DFT results

At the r2SCAN meta-GGA level, MgNi₂Si₂ (Cmcm) shows a density of 4.71 g/cm³, an energy above competing phases of 46 meV/atom, a cohesive energy of 4.47 eV/atom and a states at Fermi level of 0.33 per eV per atom. According to r2SCAN meta-GGA, Hf₂TcRh (P4/mmm) has a density of 13.51 g/cm³, an energy above competing phases of -57 meV/atom, a cohesive energy of 6.94 eV/atom and a states at Fermi level of 0.29 per eV per atom. According to r²SCAN+rVV10, YFe₂SiC (Cmcm) has a density of 5.94 g/cm³, an energy above competing phases of -14 meV/atom, a cohesive energy of 5.81 eV/atom and a states at Fermi level of 0.36 per eV per atom. At the vdW-DF-cx level, trigonal Ge₂Sb₂Te₅ shows a density of 6.47 g/cm³ and an energy above competing phases of 2 meV/atom. In the lab, Ge2Sb2Te5 (P-3m1) shows a density of 6.35 g/cm³ (trigonal, single crystal, X-ray density). According to r²SCAN+U, pyroxene LiGe₂VO₆ has a density of 4.49 g/cm³ and an energy above competing phases of -8 meV/atom. According to r²SCAN+rVV10, La₂BiTe (R-3m) has a density of 7.27 g/cm³, an energy above competing phases of -1 meV/atom, a cohesive energy of 4.97 eV/atom and a states at Fermi level of 0.46 per eV per atom. At the r2SCAN meta-GGA level, YNbN₂ (P6₃/mmc) shows a density of 7.16 g/cm³, an energy above competing phases of 0 meV/atom and a cohesive energy of 6.68 eV/atom. According to r²SCAN+rVV10, NbTe₂ (P6₃/mmc) has a density of 6.92 g/cm³, an energy above competing phases of -49 meV/atom, a cohesive energy of 4.47 eV/atom and a states at Fermi level of 0.31 per eV per atom. In experiments on NbTe2 (C2/m), the density is 7.6 g/cm³. At the DFT (PBEsol) level, Y5CS4 (I4/m) shows a density of 4.95 g/cm³, an energy above competing phases of 18 meV/atom and a states at Fermi level of 0.35 per eV per atom. According to DFT (PBEsol), VCr₂AlB₄ (Pmmm) has a density of 5.41 g/cm³, an energy above competing phases of -19 meV/atom and a states at Fermi level of 0.39 per eV per atom. At the DFT (PBEsol) level, CeB2C2 (P4/mbm) shows a density of 5.86 g/cm³, an energy above competing phases of -20 meV/atom and a states at Fermi level of 0.92 per eV per atom. At the r2SCAN meta-GGA level, ordered Hf₀.₀₆₂₅Zr₁.₉₃₇₅Ga (Fmm2) shows a density of 7.01 g/cm³, an energy above competing phases of -1 meV/atom, a cohesive energy of 5.28 eV/atom and a states at Fermi level of 0.84 per eV per atom.